Formula  Case  Functional  Remark  Exit angle of the reflected F (from the normal) [degrees]  Scattering angle of the reflected F (from its incident direction) [degrees]
bare monoclinic HfO2(-111)  one impact of a neutral 25 eV F atom, incident along the normal, aimed at a point 0.1 Å from the highest Hf atom, on a line that passes 1.69 Å from O at the top and 0.10 Å from Hf 0.9 Å below the top, slab at 0 K  r²SCAN molecular dynamics  not checked against measurements; the pseudopotentials make the closest collision's repulsion too high; one trajectory, not a mean  9  171